Computed values

NaCdCl3 (Pm-3m)
functional: MACE-MPA-0 (machine-learned potential)
mean atomic volume: 28.5 Å³ per atom

ordered ZnSn0.75Ge0.25N2 (P1)
functional: HSE12s
remark: without LO-TO splitting
highest Γ-point phonon frequency: 752 cm-1

LiMoOsIn (F-43m)
functional: WC
DOS within ~0.2 eV of EF: 0.142 states/eV per atom

ordered In0.25Ga0.25Al0.5P (Amm2), -0.5% equibiaxial strain in (001)
functional: PET-OMAD-S (machine-learned potential)
energy relative to the unstrained structure: 0.359 meV per atom
direction-averaged in-plane stress σip (positive for tension): -0.536 GPa

ordered Mg0.5Zn0.5RbF3 (Fm-3m)
functional: HSE06
minimum optical phonon frequency ω_min at the Γ point (imaginary modes negative): 108.3 cm-1

Fe6SiGe2 (P-62m)
functional: HSE06
net magnetization: 1.84 Bohr magnetons per atom

ordered Sc0.875Al0.125N (Cmmm)
functional: PET-OMat-S (machine-learned potential)
incompressibility: 198 GPa

Ag2HgSnS3Te (Cm)
functional: PBEsol
mean atomic volume: 25.8 Å³ per atom